Calculated properties

When Y2AgSe in Cmcm is calculated with r2SCAN, the absorption of a small sphere in water (400 to 700 nm) is 33 μm²/μm³ and the absorption of a small sphere in water (700 to 1350 nm) is 7.1 μm²/μm³. We ran r2SCAN+rVV10 on LaSn2Bi in P4/mmm and found that its absorption of a small sphere in water (400 to 700 nm) is 14 μm²/μm³ and its absorption of a small sphere in water (700 to 1350 nm) is 3.2 μm²/μm³. When Hf3Pd2CuZn3 in P-62m is calculated with r2SCAN, the absorption of a small sphere in water (400 to 700 nm) is 15 μm²/μm³ and the absorption of a small sphere in water (700 to 1350 nm) is 4.9 μm²/μm³. When Zr2AuZn6 in P-3m1 is calculated with r2SCAN, the absorption of a small sphere in water (400 to 700 nm) is 16 μm²/μm³ and the absorption of a small sphere in water (700 to 1350 nm) is 5.3 μm²/μm³. When Nb2CoAu in P4/mmm is calculated with r2SCAN, the absorption of a small sphere in water (400 to 700 nm) is 12 μm²/μm³ and the absorption of a small sphere in water (700 to 1350 nm) is 4.1 μm²/μm³. When SrNi4B in P6/mmm is calculated with r2SCAN, the absorption of a small sphere in water (400 to 700 nm) is 18 μm²/μm³ and the absorption of a small sphere in water (700 to 1350 nm) is 5.3 μm²/μm³. When YbMgSn in P-62m is calculated with r2SCAN, the absorption of a small sphere in water (400 to 700 nm) is 11 μm²/μm³ and the absorption of a small sphere in water (700 to 1350 nm) is 3.1 μm²/μm³. When Sr2NiAsN in P4/mmm is calculated with r2SCAN, the absorption of a small sphere in water (400 to 700 nm) is 28 μm²/μm³ and the absorption of a small sphere in water (700 to 1350 nm) is 2.7 μm²/μm³. When La4AuGa12 in Im-3m is calculated with r2SCAN, the absorption of a small sphere in water (400 to 700 nm) is 13 μm²/μm³ and the absorption of a small sphere in water (700 to 1350 nm) is 3.2 μm²/μm³. When SrIrAs2 in R-3m is calculated with r2SCAN, the absorption of a small sphere in water (400 to 700 nm) is 12 μm²/μm³ and the absorption of a small sphere in water (700 to 1350 nm) is 11 μm²/μm³. When Ta2Zn3Ge in P63/mmc is calculated with r2SCAN, the absorption of a small sphere in water (400 to 700 nm) is 12 μm²/μm³ and the absorption of a small sphere in water (700 to 1350 nm) is 4.4 μm²/μm³. When AgAuTe2 in Immm is calculated with r2SCAN+rVV10, the absorption of a small sphere in water (400 to 700 nm) is 18 μm²/μm³ and the absorption of a small sphere in water (700 to 1350 nm) is 8.0 μm²/μm³. We ran r2SCAN on Sr3NiGa10 in Pmmm and found that its absorption of a small sphere in water (400 to 700 nm) is 15 μm²/μm³ and its absorption of a small sphere in water (700 to 1350 nm) is 6.5 μm²/μm³. When Cu2MnCr3O8 in R-3m is calculated with r2SCAN+U, the absorption of a small sphere in water (400 to 700 nm) is 7.6 μm²/μm³ and the absorption of a small sphere in water (700 to 1350 nm) is 5.6 μm²/μm³. When V4MoFe in P4/mmm is calculated with r2SCAN, the absorption of a small sphere in water (400 to 700 nm) is 10 μm²/μm³ and the absorption of a small sphere in water (700 to 1350 nm) is 3.5 μm²/μm³. We ran r2SCAN on Sc4AuSnN in Cmcm and found that its absorption of a small sphere in water (400 to 700 nm) is 16 μm²/μm³ and its absorption of a small sphere in water (700 to 1350 nm) is 5.6 μm²/μm³.